Calculated properties

At the r2SCAN on r2SCAN+rVV10 geometries level, a free-standing (100) film of 8 cation layers cut from non-polar orthorhombic (Pbcn) HfO2 (indexed on a 4.9 × 5.7 × 5.2 Å cell, bare) (remark: not checked against measurements) shows a surface energy (mean of both faces) of 2.11 J/m², an energy relative to the bulk monoclinic (P21/c) phase of 582.4 meV per cation, an energy of the crystal that it was cut from relative to the bulk monoclinic (P21/c) phase of 92.7 meV per cation and a magnitude of the difference between its faces' vacuum levels of 0.00 eV.

According to r2SCAN on r2SCAN+rVV10 geometries, a substrate-free ZrO2 film 5 cation layers thick, cut parallel to the (100) plane of the monoclinic P21/c crystal (before adsorption) (remark: not checked against measurements) has a surface energy (mean of both faces) of 1.95 J/m², an energy relative to the bulk monoclinic (P21/c) phase of 674.9 meV per cation and a magnitude of the difference between its faces' vacuum levels of 0.27 eV.

At the r2SCAN on r2SCAN+rVV10 geometries level, a substrate-free Hf0.5Zr0.5O2 film 3 cation layers thick, cut parallel to the (010) plane of the monoclinic P21/c crystal (Hf planes alternating with Zr planes, no capping or adsorbates) (remark: not checked against measurements; it may have no barrier to the lower form; only metastable) shows a surface energy (mean of both faces) of 2.14 J/m², an energy relative to the bulk monoclinic (P21/c) phase of 1183.7 meV per cation and a magnitude of the difference between its faces' vacuum levels of 0.37 eV.